{"compound": "gas-phase dissociative ionization e⁻ + Ta(O)Me → TaO⁺ + CH3 + 2 e⁻", "method": "B2GP-PLYP-D3(BJ)//ωB97X-D3(BJ)", "remark": "not checked against measurements", "thermochemical reaction threshold ΔE(0 K) [eV]": 10.44}
{"compound": "gas-phase dissociative ionization e⁻ + AlH3(SMe2) → AlH3⁺ + Me2S + 2 e⁻", "method": "r2SCAN-D4//ωB97X-D3(BJ)", "remark": "not checked against measurements", "thermochemical reaction threshold ΔE(0 K) [eV]": 11.15}
{"compound": "H₂(ads) on CO-precovered Mo(110) with a CO areal density of 7.1 × 10^14 cm⁻²", "system": "1.12 nm² cell", "method": "optB88-vdW//rev-vdW-DF2", "remark": "the same calculation in rev-vdW-DF2 missed its lab check on clean surfaces", "E_ads (negative if bound) [eV]": -0.30}
{"compound": "monoclinic ZrO₂", "space_group": "#14", "system": "Zr-site Ir", "method": "hybrid DFT (HSE06)", "remark": "spin-orbit coupling matters here, and is left out; less sure for a partly filled d or f shell; a charge may not be stable; the carriers may be the host's own; the host's gap may be too narrow", "charge-state transition level (2+/3+) referenced to the VBM [eV]": 0.07, "charge-state transition level (2+/3+) under the CBM [eV]": 5.20}
{"compound": "cobalt silicide (CoSi₂)", "space_group": "#225", "system": "interstitial Cu atom", "method": "DFT (PBEsol)", "remark": "not checked against measurements", "formation energy relative to the most stable Cu site in the extreme Co-rich limit, where a native defect has zero formation energy [eV]": 0.38, "formation energy relative to the most stable Cu site in the extreme Si-rich limit, where a native defect has zero formation energy [eV]": 1.24, "ΔE_f relative to the most stable Cu site (midpoint chemical potentials) [eV]": 0.81}
{"compound": "the reaction cyclo[C(CH3)CH2CH2CH2CH]* → cyclo[C(CH3)CH2CH2CHCH]* + H* on Al/Sc-terminated Al3Sc(111)", "method": "RPBE//rev-vdW-DF2", "remark": "not checked against measurements", "reaction energy at infinite separation of the adsorbed species [eV]": 0.22}
{"compound": "bare Ru(0001)", "system": "bis(ethylcyclopentadienyl)ruthenium adsorbed on a full inhibitor layer of butanethiol (bound by BuSH → C4H9S* + ½ H2; 5.7 per nm²), 1.57 nm² cell, gas at 10 Pa", "method": "transition-state theory on optB88-vdW//r2SCAN+rVV10", "remark": "not checked against measurements; with estimated vibrations", "lg θ_eq for molecular adsorption at 250 °C, with no reactions considered": -8.0}
{"compound": "zirconium nitride (ZrN)", "space_group": "#225", "system": "Al randomly substituted for Zr, 5.8 per 100 lattice sites, or 12% of the Zr sites", "method": "DFT (PBEsol)", "atomic RMSD from ideal lattice sites [Å]": 0.08, "largest principal strain against the perfect crystal at equal volume (in any cell, uncertain by up to 2 points) [%]": 0.3}
{"compound": "amorphous In-Ga-Zn oxide (In:Ga:Zn = 3:2:1)", "system": "O atom (bonded to 2 In, 1 Ga and 1 Zn at 1.95 to 2.19 Å), defect-free, quenched sample 2", "method": "LAK on r2SCAN geometries", "remark": "such values missed their lab check; a learned potential made the glass", "¹⁷O C_Q [MHz]": 1.64}
{"compound": "Si(100)-(2×1), with one H on each dimer atom", "system": "MoO2Cl2 adsorbed on a full inhibitor layer of butylphosphonic acid (bound by BuPO3H2 + H* → PC4H10O3* + H2; 5.1 per nm²), less one molecule per cell,, 1.18 nm² cell", "method": "transition-state theory on optB88-vdW//r2SCAN+rVV10", "remark": "not checked against measurements; with estimated vibrations", "Arrhenius desorption activation energy of the intact molecule at 400 °C [eV]": 0.87, "log10(k_des/s⁻¹) for molecular desorption at 250 °C": 9.0, "log10(k_des/s⁻¹) for molecular desorption at 400 °C": 10.9, "log10(k_des/s⁻¹) for molecular desorption at 550 °C": 12.1}
{"compound": "acetylacetone (enol) adsorbed on bare C54-TiSi2(001)", "system": "coverage 0.64 per nm², intact", "method": "r2SCAN+rVV10", "remark": "the thin slab distorts; the surface is metastable, as it has a lower form", "shortest O-Ti bond length between adsorbate and surface [Å]": 1.87, "shortest C-Si bond length between adsorbate and surface [Å]": 2.00, "largest adsorption-induced change in C-O bond length [Å]": 0.230, "maximum adsorption-induced C–C bond length change [Å]": 0.109, "largest adsorption-induced change in O-H bond length [Å]": -0.068}
{"compound": "a-In-Ga-O (cation ratio In:Ga = 1:1)", "system": "H atom (of a hydroxyl; nearest O at 0.976 and 2.07 Å; its O has In at 2.24 Å (which has 6 O), In at 2.28 Å (5 O), In at 2.29 Å (6 O)) at interstitial H (charge -1; as a hydroxyl; nearest metals In at 2.6 Å, In at 2.7 Å, Ga at 2.8 Å, In at 2.8 Å and In at 3.0 Å)", "method": "HSE06 on r2SCAN geometries", "remark": "such values missed their lab check, which had only other elements; a learned potential made the glass; the structure isn't a minimum in HSE06; metals trap two of the electrons, and in HSE06 such forms are almost never as stable as charge +1; includes a lasting rearrangement of the glass", "²H quadrupole coupling C_Q (eQV_zz/h) [MHz]": 0.267, "η (EFG)": 0.02}
{"compound": "InCl₃ adsorbed on Ir(111)-(2×2)-O with 0.25 ML O in fcc hollows", "system": "coverage 0.98 per nm², intact", "method": "rev-vdW-DF2", "remark": "not checked against measurements; partly dissociated, with a bond stretched by over 18%; counts from the monomer, though the vapour can be largely dimers", "adsorption energy E_ads (negative = exothermic) [eV]": -2.51}
{"compound": "amorphous InGaZnO_x (In/Ga/Zn molar ratio 2/1/2)", "system": "O atom (bonded to 1 In and 2 Ga; 2.70 Å from the defect) at interstitial H (charge -1; as H on metal; nearest metals Ga at 1.6 Å, Ga at 2.1 Å, Zn at 2.9 Å, Ga at 3.2 Å and Ga at 3.2 Å)", "method": "DFT (r2SCAN)", "remark": "such values missed their lab check; a learned potential made the glass; usually not the lowest form at this charge", "¹⁷O C_Q [MHz]": 5.77, "η (EFG)": 0.24}
{"compound": "polar o-Hf₀.₅Zr₀.₅O₂ co-doped on the cation sublattice with Y (6.25%) and Ta (6.25%)", "system": "(001) film at +2% biaxial strain, one quasi-random Hf14Zr14Y2Ta2O64 cell, single domain, axis 1 the long one and 3 along the polarization as counted from fluorite", "method": "DFT (r2SCAN)", "remark": "not checked against measurements", "elastic constant C11 [GPa]": 157, "elastic constant C22 [GPa]": 349, "elastic constant C33 [GPa]": 345, "elastic constant C23 [GPa]": 99, "elastic constant C13 [GPa]": 37, "elastic constant C12 [GPa]": 35}
{"compound": "Cu(CH₂N₅)(H₂O)(aq) + CH₂N₅⁻ = Cu(CH₂N₅)₂⁻ + H₂O", "system": "ligand, in any protonation state: 5-aminotetrazolate", "method": "ωB97M-V/SMD//B3LYP-D4 with 12 explicit outer waters plus a DLPNO-CCSD(T) correction found without them", "remark": "the same calculation in ωB97M-V/SMD missed its lab check; the method's mean absolute error on like measurements is 2.3 log units", "decadic logarithm of the complexation constant at 25 °C": 7.5}
{"compound": "amorphous InGaZnO4", "system": "Zn atom (bonded to 5 O; to 4 O without the defect; 2.41 Å from the defect) at interstitial H (charge -1; as a hydroxyl; nearest metals Zn at 2.2 Å, Zn at 2.4 Å, In at 2.8 Å, Ga at 2.9 Å and Zn at 3.1 Å)", "method": "HSE06 on r2SCAN geometries", "remark": "such values missed their lab check; a learned potential made the glass; metals trap two of the electrons, and in HSE06 such forms are almost never as stable as charge +1; includes a lasting rearrangement of the glass", "⁶⁷Zn quadrupolar coupling constant C_Q [MHz]": 43.6}
{"compound": "tungsten silicide (WSi₂)", "space_group": "#139", "system": "interstitial B atom", "method": "RPBE", "remark": "not checked against measurements; may not be converged with the cell's size", "formation energy relative to the most stable B site in the extreme W-rich limit, where a native defect has zero formation energy [eV]": 2.78, "formation energy relative to the most stable B site in the extreme Si-rich limit, where a native defect has zero formation energy [eV]": 0.36, "ΔE_f relative to the most stable B site (midpoint chemical potentials) [eV]": 1.56}
{"compound": "aqueous cleavage of the Ge-N bond of Ge(OH)3-NHGeH3 (a cluster model of germanium oxynitride) by OH⁻", "system": "3 further explicit waters, etchant at 1 mol/L, associative path", "method": "PBE0-D3(BJ)/SMD//B3LYP-D4", "remark": "this method missed its lab check", "G(reactant complex) − G(separated reactants) at 25 °C [kJ/mol]": 0.8, "G_rel of the Ge–O bond-forming, H-transfer transition state TS1 (25 °C, zero at separated reactants) [kJ/mol]": 31.7, "free energy of intermediate 1 (adduct) at 25 °C with respect to the separated reactants [kJ/mol]": 2.9, "ΔG of TS2 vs. separated reactants (H transfer, 25 °C) [kJ/mol]": 25.4, "ΔG of the second intermediate vs. separated reactants (adduct, 25 °C) [kJ/mol]": 13.2, "G(TS3, H transfer) − G(isolated reactants) at 25 °C [kJ/mol]": 15.3}
{"compound": "freestanding (112̄0)-oriented α-Al₂O₃ (corundum structure, R3̄c) film 6 cation layers thick", "system": "indexed on a 4.8 × 4.8 × 13.0 Å cell, bare", "method": "r2SCAN+rVV10", "remark": "not checked against measurements", "mean bond distance from surface O to its 2 nearest-neighbor cations [Å]": 1.73, "average Bader charge of surface O_2c [e]": -1.62, "mean bond distance from surface O to its 3 nearest-neighbor cations [Å]": 1.84, "average Bader charge of surface O_3c [e]": -1.65, "mean bond distance from surface O to its 4 nearest-neighbor cations [Å]": 1.96, "average Bader charge of surface O_4c [e]": -1.68}
{"compound": "surface decomposition of HCO* to CO* + H* on the Al termination of RuAl(100)", "method": "rev-vdW-DF2", "remark": "this method missed its lab check", "reaction barrier measured from the adsorbed reactant [eV]": 0.72}
{"compound": "amorphous InGaZnO_x (In/Ga/Zn molar ratio 1/2/1)", "system": "Ga atom (neighbours O at 1.82, 1.87, 1.89 and 1.89 Å; nearest metal Zn at 2.79 Å; 3.69 Å from the defect) at interstitial H (charge 0; as H on metal; nearest metals Zn at 1.6 Å, Ga at 2.6 Å, Zn at 3.2 Å, Ga at 3.4 Å and In at 3.4 Å)", "method": "HSE06 on r2SCAN geometries", "remark": "a learned potential made the glass; the structure isn't a minimum in HSE06; this method's Ga and In couplings were 30 to 70% too small in two measured radicals; the isotropic part lacks core polarization; this form is never the stable one in HSE06", "A_iso(⁶⁹Ga) [MHz]": -33.2, "gallium-69 principal hyperfine value of least magnitude [MHz]": -30.2, "⁶⁹Ga hyperfine principal value (intermediate in magnitude) [MHz]": -33.9, "⁶⁹Ga hyperfine principal value (largest in magnitude) [MHz]": -35.5}
{"compound": "monoclinic HfO₂", "system": "interstitial Co atom", "method": "r2SCAN with HSE06 band edges", "remark": "a lower state may be missing; less sure for a partly filled d or f shell; the host's gap may be too narrow", "charge-state transition level (+/2+) referenced to the VBM [eV]": 3.00, "charge-state transition level (+/2+) under the CBM [eV]": 2.69, "charge-state transition level (0/+) referenced to the VBM [eV]": 4.19, "charge-state transition level (0/+) under the CBM [eV]": 1.49, "charge-state transition level (-/0) referenced to the VBM [eV]": 4.59, "charge-state transition level (-/0) under the CBM [eV]": 1.09}
{"compound": "Σ11 (113)[1-10] symmetric tilt grain boundary in fluorite NiSi2", "method": "DFT (PBEsol)", "remark": "not checked against measurements", "W_sep (work of separation) [J/m2]": 2.40}